First-principles data

PET-OMat-S (machine-learned potential) predicts that ZrNi5As (P4/mmm) has a G_Hill of 56.00 GPa, an E_VRH of 150.6 GPa, an elastic stiffness constant C11 of 223.6 GPa, an elastic stiffness constant C12 of 132.9 GPa, an elastic stiffness constant C13 of 133.0 GPa and an elastic stiffness constant C33 of 211.9 GPa.
SevenNet-l3i5 (machine-learned potential) predicts that Mg2Si2PSb2As (C2) has a G_Hill of 17.91 GPa, an E_VRH of 48.27 GPa, a frequency of the highest optical mode at Γ in the computed cell of 401.2 cm^-1, a ΔH_mix relative to Mg2Si2PAs3 (C2) and Mg2Si2PSb3 (C2) of 24.89 meV per atom, a VRH Poisson's ratio of 0.348 and a longitudinal acoustic velocity (polycrystalline average) of 4.634 km/s.